Calculated properties

compound & space group & theory & result \\
\hline
RhCrTaTi & F-43m & r²SCAN & reflectance (450 nm) 63 %; reflectance (550 nm) 68 %; reflectance (633 nm) 61 %; reflectance (650 nm) 60 % \\
TiMnTe4 & C2/m & r2SCAN+rVV10 & shear modulus 16.4 GPa; Young's modulus 42.2 GPa; Poisson ratio 0.29; density 6.28 g/cm³; hydrostatic bulk modulus 31.7 GPa; universal anisotropy index 1.3 \\